Simulation summary

rhombohedral ordered Al1.5Ga0.5O3 in R3, #146, under 12 GPa pressure / DFT-LDA / cell volume per atom: 8.4 Å³/atom
cubic SnOS in P2_13, #198 / DFT (PBEsol) (remark: doubtful) / mean nearest-neighbour distance: 2.290 Å / unit-cell parameter a: 5.719 Å / mean distance between the tin site and the 3 closest atoms: 2.111 Å
orthorhombic NbHf2TiO8 in Cmmm, #65, ε_biax = +1.6% in the (001) plane / DFT (PBEsol) / unit-cell parameter a: 6.807 Å / unit cell dimension b: 6.870 Å / unit-cell parameter c: 6.151 Å / density: 7.226 g/cm^3 / mean nearest-neighbour distance: 2.028 Å / min. Hf–1NN distance: 2.047 Å
trigonal ordered CuGa0.5Al0.5O2 in P-3m1, #164, ε_biax = +2% in the (0001) plane / SevenNet-l3i5 (machine-learned potential) / cell volume per atom: 11.1 Å³/atom
GeBr2, sheet / revPBE (remark: without LO-TO splitting) / top zone-centre optical mode: 196 cm^-1
orthorhombic ZrTeO4 in Cmmm, #65 / SevenNet-l3i5 (machine-learned potential) / shear modulus (VRH average): 63.51 GPa / Young's modulus (Voigt–Reuss–Hill average): 167.7 GPa / ν_VRH: 0.320 / polycrystalline longitudinal sound velocity: 6.556 km/s / speed of sound (shear waves, polycrystal): 3.374 km/s / elastic-constant Debye temperature TD: 466.4 K
hexagonal ordered Si0.5Ge0.25Sn0.25 in P-6m2, #187, ε_biax = +2.4% in the (0001) plane / PET-MAD-S 1.6 (machine-learned potential) / cell volume per atom: 25.1 Å³/atom
cubic FePd in Pm-3m, #221 / DFT (PBEsol) (remark: not the ground state) / DOS within ~0.2 eV of EF: 1.466 states/eV per atom / mean Fermi speed: 2.766 10⁵ m/s / spin polarization near the Fermi level: -83.61 % / C11: 124.9 GPa / C12: 212.4 GPa / C44: 85.02 GPa
monoclinic MoNb2ZrN4 in Cm, #8, ε_biax = +3% in the (100) plane / r2SCAN meta-GGA / computed band gap: 0.00 eV
Rb2HgF4 in I4/mmm, at 2 GPa / SevenNet-0 (machine-learned potential) / cell volume per atom: 20.6 Å³/atom
Heusler FeCo2Si / PBE+D2 / net magnetization: 1.32 μB per atom; vs measured: saturation moment per atom = 1.5 μB (L2_1, 5 K, bulk, prepared at 1000 C)
orthorhombic ordered Ba2Sb0.5As0.25P0.25 in Amm2, #38 / MACE-MPA-0 (machine-learned potential) / E_f: -0.80 eV atom⁻¹